HSE06 on r²SCAN geometries predicts that 3C-SiC (F-43m) with Ti on 1.56% of the Si sites (7.6×10²⁰ cm⁻³) (periodic array of neutral dopants, at the undoped r2SCAN lattice, no spin-orbit coupling) (remark: not checked against measurements) has a doping-induced valence band edge shift (aligned at the host cores) of -0.046 eV, a retained spectral weight at the valence band maximum (VBM) of 98 %, a percentage contribution of titanium to the valence band maximum (VBM) of 0.9 %, a CBM shift upon doping, with host-core alignment of 0.000 eV, a band-unfolding weight of the CBM state of 96 % and a titanium character of the conduction band edge of 3.6 %.
r2SCAN predicts that S-substituted InSb (F-43m, 6.25% S occupancy on the Sb site, 9.0×10²⁰ cm⁻³) (ordered neutral dopants, r2SCAN+rVV10 lattice parameters of the pristine host, spin-orbit coupling neglected) (remark: the same calculation in HSE06 missed its lab check; the doped cell's gap is inverted) has a calculated E_g(doped) − E_g(undoped), taken between host-like band edges of -0.217 eV.
r2SCAN gives Y at the Mo/α-Al₂O₃ coincidence phase boundary, (110) plane of Mo against the Al-terminated (0001) plane of α-Al₂O₃ (area per solute 0.77 nm², supercell with 11:4 surface cells, rotation angle 7.1°, in-plane strains in Al₂O₃ of 2.4% and -3.9%) (remark: this method missed its lab check; an idealized interface, with no sites tried inside the Al2O3; the cell's two interfaces act on each other across the thin layer) a Rice-Wang strengthening energy per solute atom (positive = strengthening, negative = embrittling), solute remaining on the Mo surface of 0.23 eV and a change in work of separation per unit area (solute on the Mo fracture surface) of 0.05 J m⁻².
HSE06 gives interstitial-type H defect near the interface of an orthorhombic HfO₂(100) layer on non-crystalline SiO₂ (depth of 0.7 Å in amorphous SiO₂ from interface 1, 1 O neighbor(s) in charge state +1, 1 Si neighbor(s) in charge state -1) (remark: one site in one model; this method missed its lab check) an effective correlation energy U (negative for negative-U behavior), charge state 0 of -6.29 eV.